Computed values

Q: What does r2SCAN give for the (110) surface of WRu2Zn [P4/mmm] (6.5 Å film)?
A: The work function φ is 4.9 eV.